## Ru(0001), with a quarter layer of O in hcp hollows (2×2), surface Ru atom (bonded to 9 Ru, and to P of the adsorbate; 1.2 Å below the adsorbate-free surface's top heavy atom) beside intact adsorbed PH3, coverage 0.99 per nm²
PBEsol ΔSCF on r²SCAN+rVV10 geometries results
remark: its lab check passed, but had no case like this; at best metastable, as a reacted form is lower
Ru 3d5/2 core-electron binding energy (CEBE) from EF on a scale anchored to one measured line: 279.65 eV
EB(Ru 3d5/2) − EB(substrate Ru 3d5/2): -0.34 eV

## clean (110)-oriented RuAl surface, surface Ru atom (bonded to 6 Al and 4 Ru, and to W of the adsorbate; 0.1 Å above the adsorbate-free surface's top heavy atom) beside reacted WF6 (split into F4W (on Al and Ru) and 2 × F (on Al and Ru)), coverage 1.00 × 10¹⁴ cm⁻²
PBEsol ΔSCF on r²SCAN+rVV10 geometries results
remark: its lab check passed, but had no case like this; its calibration, in a metal, may not carry over; other products may be lower
Ru 3d5/2 core-electron binding energy (CEBE) from EF on a scale anchored to one measured line: 279.40 eV